First-principles data

1. bare Ru(0001), surface Ru atom (bonded to H and 9 Ru, and to C of the adsorbate; level with the adsorbate-free surface's top heavy atom; one of 4 alike) beside the adsorbed product of the step ZnEt* → Zn* + Et* (earlier: ZnEt2 dissociates at its bond to Et), coverage 0.99 per nm²: r2SCAN ΔSCF on r2SCAN+rVV10 geometries (remark: its lab check passed, but had no case like this; the product may have lower forms) Ru 3d5/2 binding energy (referenced to the Fermi level, calibrated to one measured line) 279.79 eV, ΔEB(Ru 3d5/2) relative to the substrate line -0.20 eV, initial-state Ru 3d5/2 chemical shift referenced to the substrate signal -0.16 eV, screening component of the substrate-referenced ruthenium 3d5/2 binding-energy shift -0.04 eV